First-principles data

An Al-for-Ni substitution (Al(Ni)) in Ni1 P1 Ti1 (Pnma, No. 62) (site fraction 1/8) was studied in HISS, where its density of states N(E) averaged over approximately E_F ± 0.4 eV equals 0.378 states/eV per atom.
A K-for-Sr substitution (K(Sr)) in Mo1 O6 Sr3 (R-3, No. 148) (site fraction 1/12) was studied in r²SCAN (remark: doubtful: the cell isn't fully relaxed), where its total magnetic moment per cell equals 1 Bohr magnetons and its largest single-site spin moment (m_max) equals 0.511 Bohr magnetons.